First-principles data

formula; case; functional; remark; result
clean (110) surface of tungsten; "reaction [C4H9S]* + ZrCl4 → Cl* + [C4H9S]ZrCl3* at a full inhibitor layer of butanethiol (bound by BuSH → C4H9S* + ½ H2; 6.1 per nm²), less one molecule per cell,, simulation cell cross-section 1.48 nm²"; rev-vdW-DF2//r2SCAN+rVV10; "not checked against measurements; the reference layer relaxed to a lower form"; "reaction energy (from the separated reactants to the adsorbed products) -1.20 eV; reaction energy (from the separated reactants to the separated products) 1.53 eV"
clean (111) surface of copper; "reaction [C4H9S]* + RuCpEt(CO)2 → Et* + [C4H9S]Ru(C5H5)(CO)2 (RuCpEt(CO)2 = dicarbonyl(cyclopentadienyl)(ethyl)ruthenium) at a full inhibitor layer of butanethiol (bound by BuSH → C4H9S* + ½ H2; 6.1 per nm²), simulation cell cross-section 1.48 nm²"; optB88-vdW//r2SCAN+rVV10; "not checked against measurements; a surface atom is drawn up, over an unknown barrier; an inhibitor lifts off the surface, over an unknown barrier; from a constrained structure, not a true saddle"; "transition-state energy (relative to the separated reactants) 4.04 eV; activation barrier (from the adsorbed state) 4.58 eV"